rhombohedral CuPt$_6$Ba$_2$Si in R$\bar{3}$m, rhombohedral
functional: DFT-r2SCAN
barium electric field gradient (V$_{zz}$): -7.91 ×10²¹ V/m²
EFG asymmetry (Ba): 0.00
size of the Ba NMR quadrupolar coupling C$_Q$: 45.1 MHz
highest nuclear quadrupole resonance frequency of barium: 22.6 MHz
copper electric field gradient (V$_{zz}$): 7.23 ×10²¹ V/m²
EFG asymmetry (Cu): 0.00